Crystal & System & Method & Remark & E$_{ads}$ of both molecules together before reaction (negative if bound) [eV] & Energy of reaction between the separated reactants and the separated products [eV] & Reaction energy to the adsorbed products, referenced to the separated reactants, excluding desorption [eV] & Energy change on desorption of both gaseous products [eV] \\
\hline
amorphous SiO$_{2}$ with a surface OH concentration of 4.1 × 10¹⁴ cm⁻² & etch step (*O)SiF3 + HF(g) + NH3(g) → *OH + NH3(g) + SiF4(g) (HF breaking the last Si-O back bond, with NH3 as the proton's relay; once the site has reacted with 2 HF), initial bond lengths at one Si site: Si–F 1.56, 1.57, 1.57 Å, Si–O 1.60 Å, cell area 1.45 nm² & RPBE//r2SCAN+rVV10 & not checked against measurements; one patch of a glass that a learned potential made; one site of one small amorphous model; the surface is metastable, as it has a lower form & -0.65 & -0.48 & -0.60 & 0.12 \\